First-principles data

P4/nmm WO3(001) on R-3m Bi2Te3(0001) | r²SCAN+rVV10 | interface dipole 1.02 eV
I41md TaAs(001) on P41212 TeO2(100) | r²SCAN+rVV10 | interface dipole 0.07 eV
I41md niobium arsenide (001)/Pnma germanium monosulfide (100) | r²SCAN+rVV10 | interface dipole 0.69 eV
Fd-3m YRh2(100)/P-43m Cu3VS4(100) | r²SCAN+rVV10 | interface dipole -0.87 eV
1L-tin monosulfide/1L-PbFI | r²SCAN+rVV10 | interface dipole 0.109 eV
P21/c molybdenum dioxide (010)/I-42d silica(101) | r²SCAN+rVV10 | interface dipole 0.82 eV
C2/m Ni3Sn4(100) on Pnna GeAsSe(001) | r²SCAN+rVV10 | interface dipole -0.28 eV
Pm-3m thorium monotelluride (111)/R-3c alumina(0001) | r²SCAN+rVV10 | interface dipole 0.75 eV
Fd-3m ZnAl2O4(100) on Immm K2PtS2(011) | r²SCAN+rVV10 | interface dipole 0.84 eV
R-3m Ge4As2Te7(0001)/Fm-3m lead sulfide (111) | r²SCAN+rVV10 | interface dipole 0.39 eV
Fm-3m iridium(111)/P3121 germanium dioxide (10-11) | r²SCAN+rVV10 | interface dipole 0.27 eV
I-42d copper indium sulfide (101)/I-42d silver aluminum sulfide (101), fit 2 | r²SCAN+rVV10 | interface dipole -0.11 eV
P63/mmc AuSn(10-11)/P4/nmm BaHfN2(001) | r²SCAN+rVV10 | interface dipole 2.55 eV
C2/m Ni3Sn4(100)/F-43m zinc sulfide (100) | r²SCAN+rVV10 | interface dipole -0.01 eV
F-43m SiGe(110) on F-43m HoNiSb(110) | r²SCAN+rVV10 | interface dipole 1.26 eV
Pm-3m LaPd3(100)/C2/m aluminum niobate (001) | r²SCAN+rVV10 | interface dipole 0.53 eV